Computed values

* HfTiMoPd [P4mm], +3.6% biaxial strain in the (001) plane: PET-OMat-S (machine-learned potential) energy relative to the unstrained structure 33.23 meV atom⁻¹, avg. in-plane stress (+ = tension) 8.316 GPa